{"compound": "NO* → N* + O* on Ru(101̄1)", "method": "r2SCAN+rVV10//rev-vdW-DF2", "remark": "the same calculation in rev-vdW-DF2 missed its lab check", "energy barrier for the surface reaction from the adsorbed initial state [eV]": 0.19}